{"formula": "rhombohedral SnPb4S2Se3", "sg": "R3m, no. 160", "xc": "HLE16", "calculated band gap [eV]": 1.23}
{"formula": "trigonal MoPbF6", "sg": "P312, no. 149", "case": "-1.5% strain applied along the [0001] axis", "xc": "CHGNet 0.3.0 (machine-learned potential)", "volume [Å³/atom]": 17.8}
{"formula": "tetragonal TiAlAgO4", "sg": "I-4, no. 82", "xc": "DFT-PBEsol", "mean electron mass [m_e]": 0.94}
{"formula": "monoclinic GeBiSbTe4", "sg": "Cm, no. 8", "case": "under biaxial strain of -2.4% in the (100) plane", "xc": "DFT-HSE06", "calculated smallest direct gap [eV]": 0.374, "lab value": "unstrained GeBiSbTe4 (trigonal, R-3m): band gap = 0.2 eV"}